Ta₄CuGa in I422, #97
functional: DFT (r2SCAN)
lowest zone-centre optic mode frequency (negative when imaginary): 81.63 cm^-1

Au₂AgZn in P4/mmm, #123
functional: PET-OMat-S (machine-learned potential)
lowest zone-centre optic mode frequency (negative when imaginary): 56.25 cm^-1

ordered CdSe₀.₆Te₀.₄ in R3m, #160
functional: bond-order (force field)
lowest zone-centre optic mode frequency (negative when imaginary): 31.14 cm^-1

NaRa₂O₆Cl in Fm3̄m, #225
functional: DFT (PBEsol)
lowest zone-centre optic mode frequency (negative when imaginary): 97.01 cm^-1
n_e − n_o: 0.000

Co₂Ni₃Ag in P4/mmm, #123
functional: DFT (PBEsol)
lowest zone-centre optic mode frequency (negative when imaginary): 89.86 cm^-1

K₂H₆GeO₆ in R3̄, #148
functional: DFT (r2SCAN)
lowest zone-centre optic mode frequency (negative when imaginary): 111.2 cm^-1
mean clamped-ion dielectric constant: 2.570
zero-frequency electronic refractive index (directional average): 1.603
n_e − n_o: 0.028

CsY₂TlSe₄ in P6̄m2, #187
functional: DFT (r2SCAN)
lowest zone-centre optic mode frequency (negative when imaginary): 35.52 cm^-1

ScAsSe in I4/mmm, #139
functional: PET-OMat-S (machine-learned potential)
lowest zone-centre optic mode frequency (negative when imaginary): -55.86 cm^-1